We ran r2SCAN+rVV10 on Pmn21-HfO2 (polar orthorhombic) as a freestanding (011) slab 5 cation layers thick (indexed on a 3.4 × 5.1 × 3.8 Å cell, bare, faces named by its polarization as cut) (remark: not checked against measurements; the film left that phase as it relaxed, and what it became depends on the search) and found that its effective coordination number CN_eff for cation plane 1, starting from the surface with positive polarization charge is 5.8, its effective coordination number CN_eff for cation plane 2, starting from the surface with positive polarization charge is 6.7, its effective coordination number CN_eff for cation plane 3, starting from the surface with positive polarization charge is 6.7, its effective coordination number CN_eff for cation plane 4, starting from the surface with positive polarization charge is 6.7 and its effective coordination number CN_eff for cation plane 5, starting from the surface with positive polarization charge is 5.8.
When a free-standing (100) film of 8 cation layers cut from tetragonal (P42/nmc) ZrO2 (indexed on a 3.6 × 3.6 × 5.2 Å cell, bare) is calculated with r2SCAN+rVV10 (remark: not checked against measurements; the film left that phase as it relaxed, and what it became depends on the search), the effective coordination number (ECoN) of cation layer 1, counted from the surface (average of the two surfaces) is 5.6, the effective coordination number (ECoN) of cation layer 2, counted from the surface (average of the two surfaces) is 6.5, the effective coordination number (ECoN) of cation layer 3, counted from the surface (average of the two surfaces) is 6.3 and the effective coordination number (ECoN) of cation layer 4, counted from the surface (average of the two surfaces) is 6.4.
When a free-standing (112) film of 8 cation layers cut from tetragonal (P42/nmc) Hf0.5Zr0.5O2 (indexed on a 3.6 × 3.6 × 5.2 Å cell, Hf and Zr in alternate planes, with 3 NH3 taken up on each face per 37 Å² cell) is calculated with r2SCAN+rVV10 (remark: not checked against measurements; it may have no barrier to the lower form; only metastable), the effective coordination number (ECoN) of cation layer 1, counted from the surface (average of the two surfaces) is 6.3, the effective coordination number (ECoN) of cation layer 2, counted from the surface (average of the two surfaces) is 6.5, the effective coordination number (ECoN) of cation layer 3, counted from the surface (average of the two surfaces) is 6.8 and the effective coordination number (ECoN) of cation layer 4, counted from the surface (average of the two surfaces) is 6.6.